Calculated properties

At the r2SCAN level, a Ga atom (bonded to 5 O; 3.95 Å from the defect) at interstitial H (charge -1; as H on metal; nearest metals Zn at 1.6 Å, Ga at 1.7 Å, Zn at 3.0 Å, Zn at 3.2 Å and Ga at 3.3 Å) in amorphous InGaZnO4 (remark: such values missed their lab check; a learned potential made the glass; usually not the lowest form at this charge) shows a quadrupole coupling C_Q of ⁷¹Ga of 14.4 MHz and a field-gradient asymmetry η of 0.48.